First-principles data

Within r2SCAN shifted to the HSE06 gap+SOC, HfNI (hafnium nitride iodide) (R3̄m) is found to have a long-wavelength limit of the optical refractive index n∞ of 2.57, an optical permittivity ε_opt of 6.59, a refractive index n (λ = 589 nm) of 2.71, a birefringence Δn at long wavelengths of 0.033, a birefringence at a wavelength of 589 nm of 0.013 and a direct absorption onset at α = 1 μm⁻¹ of 2.80 eV.
Y₂NiGaGe₅ (Amm2) was studied in r²SCAN (remark: metallic, and in good metals electrons carry most of the heat), where its Wiedemann–Franz electronic thermal conductivity at 300 K equals 16 W/mK, its bulk/shear modulus ratio equals 1.60, its longitudinal sound velocity vL equals 5.03 km s⁻¹, its speed of sound (transverse waves) equals 2.94 km s⁻¹, its average elastic wave velocity vm equals 3.26 km s⁻¹, its Debye temperature θD equals 363 K and its amorphous limit of the lattice thermal conductivity equals 0.85 W/mK.
Within r²SCAN, Sr₂YbIrO₆ (P2₁/c) is found to have a 2p-projected electron count per O site in the occupied bands of 5.0 and an occupied O 2p band center relative to the Fermi level of -3.64 eV.
NiAs-type nickel polonide was studied in r²SCAN, where its calculated fundamental gap including spin–orbit effects equals 0.00 eV.
Within r2SCAN shifted to the HSE06 gap, Mg₃TeO₆ (magnesium orthotellurate) (R3) is found to have a long-wavelength limit of the optical refractive index n∞ of 1.77, an optical permittivity ε_opt of 3.15, a refractive index n (λ = 589 nm) of 1.80, a birefringence Δn at long wavelengths of 0.007, a birefringence at a wavelength of 589 nm of 0.007 and a reciprocal dispersive power of 49.
ScTi₂Sb (Cmcm) was studied in r²SCAN, where its g(EF) equals 0.86 per eV per atom.
Within r2SCAN+rVV10, Ca₄SbS₂ (Cmcm) is found to have a CBM effective mass of 0.41 m_0.
Within r²SCAN, MnAlCr₄S₈ (F4̄3m) is found to have an imaginary part of the dielectric constant due to interband transitions at 3 eV of 5.6 and an imaginary part of the dielectric constant due to interband transitions at 5 eV of 7.8.